{"formula": "ordered Mg1.5Zn0.5In", "sg": "P-62m", "case": "(010)-oriented surface, 9.9 Å thick", "xc": "PBE", "remark": "doubtful", "DOS near EF (about ±0.2 eV) [states/eV per atom]": 0.352}
{"formula": "MoReSe4", "sg": "Cm", "case": "sheet, 2 layers", "xc": "rev-vdW-DF2", "DOS near EF (about ±0.2 eV) [states/eV per atom]": 0.422}
{"formula": "Al2Pd3", "sg": "I4/mmm", "case": "(110)-oriented surface, 8.7 Å thick", "xc": "PBE", "remark": "doubtful", "DOS near EF (about ±0.2 eV) [states/eV per atom]": 0.326}
{"formula": "CoNiB", "sg": "Ima2", "xc": "PBEsol", "DOS near EF (about ±0.2 eV) [states/eV per atom]": 1.001, "electron spin polarization in an energy window around EF [%]": -26.19, "largest local spin magnetic moment μ_spin [Bohr magnetons]": 0.274}
{"formula": "zirconium (Zr)", "case": "(111) film, ~10 Å thick, outermost Zr replaced by Hf", "xc": "PW91", "DOS near EF (about ±0.2 eV) [states/eV per atom]": 1.537}
{"formula": "MoCo2B4", "sg": "Immm", "case": "(001)-oriented surface, 18.6 Å thick", "xc": "PW91", "DOS near EF (about ±0.2 eV) [states/eV per atom]": 0.359}
{"formula": "TaNb2C3", "sg": "Immm", "case": "(010) surface, 4.4 Å film", "xc": "WC", "remark": "doubtful", "DOS near EF (about ±0.2 eV) [states/eV per atom]": 0.330}
{"formula": "delafossite PdCoO2", "xc": "PBE", "remark": "doubtful", "DOS near EF (about ±0.2 eV) [states/eV per atom]": 0.178, "mean Fermi velocity ⟨vF⟩ [10⁵ m/s]": 4.844}
{"formula": "bct indium", "case": "(110)-oriented surface, 4.9 Å thick", "xc": "r2SCAN", "DOS near EF (about ±0.2 eV) [states/eV per atom]": 0.658}
{"formula": "TiGeSb", "sg": "P4/nmm", "xc": "PBE", "DOS near EF (about ±0.2 eV) [states/eV per atom]": 0.440}
{"formula": "niobium disilicide (NbSi2)", "case": "(0001) film, thickness ≈ 9 Å", "xc": "PBEsol", "DOS near EF (about ±0.2 eV) [states/eV per atom]": 0.764}
{"formula": "diplatinum silicide (Pt2Si)", "sg": "I4/mmm", "case": "(100)-oriented surface, 9.8 Å thick", "xc": "PBE", "DOS near EF (about ±0.2 eV) [states/eV per atom]": 0.443}
{"formula": "Ni2SbTe2", "sg": "P63/mmc", "case": "sheet, 1L nanosheet", "xc": "r2SCAN+rVV10", "DOS near EF (about ±0.2 eV) [states/eV per atom]": 0.433}
{"formula": "NbSTe", "sg": "R3m", "case": "sheet, 1L nanosheet", "xc": "MS2", "DOS near EF (about ±0.2 eV) [states/eV per atom]": 1.100}
{"formula": "ordered Hf0.5Ti0.5N", "sg": "P4/mmm", "case": "(110)-oriented surface, 4.4 Å thick", "xc": "PBEsol", "DOS near EF (about ±0.2 eV) [states/eV per atom]": 0.515}
{"formula": "fcc ruthenium", "case": "(001)-oriented surface, 3.8 Å thick", "xc": "PBEsol", "DOS near EF (about ±0.2 eV) [states/eV per atom]": 1.859}
{"formula": "full-Heusler CrCo2Si", "xc": "optB88-vdW", "DOS near EF (about ±0.2 eV) [states/eV per atom]": 0.542, "mean Fermi velocity ⟨vF⟩ [10⁵ m/s]": 1.965, "largest local spin magnetic moment μ_spin [Bohr magnetons]": 1.978}
{"formula": "W2Mo", "sg": "I4/mmm", "case": "(001)-oriented surface, 4.7 Å thick", "xc": "LDA", "DOS near EF (about ±0.2 eV) [states/eV per atom]": 2.011}
{"formula": "manganese ditelluride (MnTe2)", "case": "(001) film, ~8 Å thick, outermost Mn replaced by Cr", "xc": "r2SCAN", "DOS near EF (about ±0.2 eV) [states/eV per atom]": 0.459, "electron spin polarization in an energy window around EF [%]": 75.40, "largest local spin magnetic moment μ_spin [Bohr magnetons]": 3.487}
{"formula": "CoRu", "sg": "R-3m", "case": "(11-20)-oriented surface, 5.2 Å thick", "xc": "PBEsol", "DOS near EF (about ±0.2 eV) [states/eV per atom]": 1.512, "electron spin polarization in an energy window around EF [%]": -4.12, "largest local spin magnetic moment μ_spin [Bohr magnetons]": 1.517}
{"formula": "ZrGe", "sg": "Pnma", "case": "(010) surface, 7.9 Å film", "xc": "PBE", "DOS near EF (about ±0.2 eV) [states/eV per atom]": 0.528}
{"formula": "nickel monosilicide (NiSi)", "case": "(001) film, thickness ≈ 11 Å", "xc": "optB88-vdW", "DOS near EF (about ±0.2 eV) [states/eV per atom]": 0.391}
{"formula": "rock-salt aluminum arsenide", "case": "(001)-oriented surface, 7.9 Å thick", "xc": "r2SCAN+D4", "DOS near EF (about ±0.2 eV) [states/eV per atom]": 0.489}
{"formula": "Mo2N", "sg": "R-3m", "case": "(10-11) surface, 7.3 Å film", "xc": "LDA", "DOS near EF (about ±0.2 eV) [states/eV per atom]": 0.638}
{"formula": "AgAl", "sg": "P-6m2", "case": "(11-20)-oriented surface, 10.4 Å thick", "xc": "r2SCAN", "remark": "doubtful", "DOS near EF (about ±0.2 eV) [states/eV per atom]": 0.269}
{"formula": "MnFeNi2", "sg": "I-4m2", "xc": "LDA", "remark": "not the ground state", "DOS near EF (about ±0.2 eV) [states/eV per atom]": 1.600, "mean Fermi velocity ⟨vF⟩ [10⁵ m/s]": 2.061, "electron spin polarization in an energy window around EF [%]": -1.08, "largest local spin magnetic moment μ_spin [Bohr magnetons]": 0.671}
{"formula": "NiCuAl2", "sg": "P4/mmm", "case": "(110)-oriented surface, 4.1 Å thick", "xc": "PBEsol", "DOS near EF (about ±0.2 eV) [states/eV per atom]": 0.375}
{"formula": "OsPt4", "sg": "R-3m", "case": "(10-11)-oriented surface, 4.8 Å thick", "xc": "r2SCAN", "DOS near EF (about ±0.2 eV) [states/eV per atom]": 1.196}
{"formula": "NbMoS4", "sg": "Pmma", "case": "sheet, layer count 2", "xc": "PBE+D2", "DOS near EF (about ±0.2 eV) [states/eV per atom]": 0.502}
{"formula": "AgIn", "sg": "C2/m", "case": "(100)-oriented surface, 7.2 Å thick", "xc": "r2SCAN", "DOS near EF (about ±0.2 eV) [states/eV per atom]": 0.319}
{"formula": "hexagonal close-packed zinc", "xc": "revPBE", "DOS near EF (about ±0.2 eV) [states/eV per atom]": 0.196, "mean Fermi velocity ⟨vF⟩ [10⁵ m/s]": 13.84}
{"formula": "AuTl2", "sg": "I4/mcm", "case": "(101)-oriented surface, 8.9 Å thick", "xc": "PBEsol", "DOS near EF (about ±0.2 eV) [states/eV per atom]": 0.406}